With r²SCAN with semicore states, we obtain for an O atom (bonded to 3 Ga at 1.87 to 1.96 Å) in amorphous Ga2O3 (defect-free, quenched sample 5) (remark: such values missed their lab check; a learned potential made the glass) a C_Q(¹⁷O) of 5.24 MHz. Calculations on a defect pair of substitutional nitrogen and substitutional tin (N_Ge–Sn_Ge) in germanium (net spin 1 μB at charge 0 and 0 μB at charge -1) with HISS (remark: such values missed their lab check) yield a reorganization energy in charge state 0, from the optimized geometry of charge state -1 of 0.33 eV and a reorganization energy in charge state -1, from the optimized geometry of charge state 0 of 0.41 eV. With PBEsol on rescaled r²SCAN geometries, we obtain for the bound H–vacancy pair, with the vacancy on the Si site, in nickel disilicide [Fm-3m, #225] (H next to 1 Ni and 1 Si) (remark: not checked against measurements) a binding energy of interstitial hydrogen to the vacancy excluding ZPE (positive for attraction) of 1.01 eV and a trapping energy of interstitial hydrogen at the vacancy (positive if trapping is favourable, including r2SCAN zero-point energy) of 0.96 eV. With HISS, we obtain for oxygen interstitial (O_i) in amorphous Ga-Zn oxide with Ga:Zn = 2:1 (remark: a learned potential made the glass; not checked against measurements; it may sooner change its charge at most sites; a lower hop is often missed) a standard deviation over sites of the lowest single-hop barrier (charge 0, the O-O bond passes to another pair of O) of 0.27 eV. With LC-ωPBE-D3(BJ)/SMD//B3LYP-D4, we obtain for HF2⁻ attack on cluster-modeled low-k organosilicate (Si(OH)3-CH3) in water with Si-C bond rupture (4 further explicit waters, etchant at 1 mol/L, an alternative to the lowest path found, direct path with no adduct) (remark: this method missed its lab check) an overall free-energy barrier ΔG‡ (25 °C, largest climb from the reactants or any earlier minimum) of 164.0 kJ/mol. With rev-vdW-DF2 on r²SCAN+rVV10 geometries, we obtain for the reaction Mg-O + NH3 → Mg-NH2 + H-O of one molecule with one Mg-O bond in amorphous phase of CaMgSi2O6 (at one 1.96 Å bond picked as typical, with the attacked Mg bonded to 4 O, and the leaving O to 1 Si, 1 Mg and 1 Ca at angles of 104° and 127° to the bond) (remark: the same calculation in r2SCAN+rVV10 missed its lab check on reaction energies; a learned potential made the glass; other bonds change too; the search is unsure in glasses with a metal; the attacked bond doesn't fully break) a net reaction energy E_rxn (reference: molecule in vacuum and empty glass matrix, negative values favorable) of 1.59 eV. Calculations on Ir(acac) adsorbed on Ir(100) (acac: acetylacetonate) with rev-vdW-DF2 yield a minimum Ir-Ir bond length between adsorbate and surface of 2.49 Å, a d_min(C–Ir), adsorbate C to surface Ir of 2.19 Å, a d_min(O–Ir), adsorbate O to surface Ir of 2.01 Å, a r_max(C–C), adsorbate-internal bonds of 1.51 Å, a d_Ir–O of the adsorbed species of 1.93 Å and a r_max(C–O), adsorbate-internal bonds of 1.40 Å. With HSE06 ΔSCF on r²SCAN+rVV10 geometries, we obtain for an N atom (bonded to 3 H, and to Zn of the surface; donating 2 H bonds to O) of intact adsorbed NH3 on hydroxyl-covered wurtzite-type ZnO(0001) bearing 5.6 bridge-bonded OH groups per square nanometer (coverage 0.92 per nm²) (remark: not checked against measurements; the slab has an unscreened polarization field; a bond of the surface opens) a N 1s CLS relative to N coordinated to 3 H in an isolated NH3 molecule of -2.80 eV. Calculations on a perovskite BaZrO3 supercell of 8 formula units with 2 Ba replaced by Na and 1 O removed (lowest arrangement found, stress-free, space group Pmm2) with r²SCAN+rVV10 (remark: not checked against measurements) yield an O character of the VBM of 0.99, a Zr contribution to the conduction band minimum of 0.52, an O contribution to the conduction band minimum of 0.33 and a Ba contribution to the conduction band minimum of 0.14. Calculations on the reaction In-O + HBr → In-Br + H-O of one molecule with one In-O bond in amorphous phase of InGaZnO4 (at one 2.09 Å bond picked for a low transition state, with the attacked In bonded to 5 O, and the leaving O to 1 Zn and 2 In at angles of 93° and 132° to the bond, before the molecule comes) with r²SCAN+rVV10 (remark: a learned potential made the glass) yield a Bader effective charge of the In being attacked of 1.92 e and a Bader charge of the leaving oxygen of -1.24 e. With r²SCAN molecular dynamics, we obtain for one impact of a neutral 25 eV Cl atom on adsorbate-free Mo(110) (incident along the normal, aimed at a point 0.1 Å from the highest Mo atom, on a line that passes 0.10 Å from Mo at the top and 1.47 Å from Mo 2.1 Å below the top, slab at 0 K, depths below the host's highest atom, negative above it) (remark: one trajectory, not a mean) a kinetic energy carried by the projectile 38.1 fs into the trajectory of 7.95 eV. Calculations on an O atom (bonded to 2 In and 2 Zn; to 1 In and 2 Zn without the defect; 3.02 Å from the defect) at interstitial H (charge -1; as a hydroxyl; nearest metals In at 2.2 Å, In at 2.5 Å, Zn at 2.5 Å, In at 2.9 Å and Zn at 3.2 Å) in amorphous indium-zinc oxide (2:1 In:Zn) with r²SCAN (remark: such values missed their lab check; a learned potential made the glass; it may ionize in a larger cell; metals trap two of the electrons, and in HSE06 such forms are almost never as stable as charge +1) yield a C_Q(¹⁷O) of -3.23 MHz and an asymmetry parameter of the nuclear quadrupole interaction of 0.11. Calculations on a loss peak (mostly the O-H stretch of hydrogen-bonded OH bonded to Mo and Si) in the infrared difference spectrum (after less before, reacting groups only, field normal to the surface, 20 cm-1 line width) of the step O-H* + O-MoOCl3* → (O)2MoOCl2* + HCl (earlier: MoOCl4 binds at O-H and loses Cl as HCl) on amorphous SiO2 with a surface OH density of 4.1 nm⁻² (1.5 nm² cell) with r²SCAN+rVV10 (remark: not checked against measurements; one small patch, and a learned potential made the glass; the product may have lower forms) yield an IR intensity loss per cell (equivalent single line of the same peak height) of 110 km/mol. With r²SCAN+rVV10 on rescaled r²SCAN geometries, we obtain for Cl at a vacancy trap site in tungsten [Pm-3n, #223] (the lowest of the inequivalent W sites, vacancies in equilibrium, under 1 bar each of HCl and H2, if no compound forms) (remark: not checked against measurements) a base-10 logarithm of the solid solubility of chlorine at 100 °C in atoms per matrix atom of -76.9, a base-10 logarithm of the solid solubility of chlorine at 400 °C in atoms per matrix atom of -44.6 and a base-10 logarithm of the solid solubility of chlorine at 800 °C in atoms per matrix atom of -29.5. Calculations on HfO2 [Pca21] (polar orthorhombic structure, axes b < c < a, in shear on (001) along [010], other stresses relaxed) with r²SCAN yield a relative change in shear-plane spacing at 1.4% shear strain of 0.0 %, a relative change in shear-plane spacing at 3.5% shear strain of 0.0 %, a relative change in shear-plane spacing at 7% shear strain of 0.1 %, a relative change in shear-plane spacing at 8.8% shear strain of 0.2 %, a relative change in shear-plane spacing at 10.5% shear strain of 0.3 % and a relative change in shear-plane spacing at 10.9% shear strain of 0.4 %. Calculations on an O atom (bonded to 1 In and 2 Ga; 3.29 Å from the defect) at interstitial H (charge -1; as H on metal; nearest metals Ga at 1.6 Å, In at 2.1 Å, Ga at 3.0 Å, Ga at 3.0 Å and Ga at 3.3 Å) in amorphous indium-gallium oxide (1:5 In:Ga) with r²SCAN (remark: such values missed their lab check; a learned potential made the glass; usually not the lowest form at this charge) yield a C_Q(¹⁷O) of 6.31 MHz and an asymmetry parameter of the nuclear quadrupole interaction of 0.36.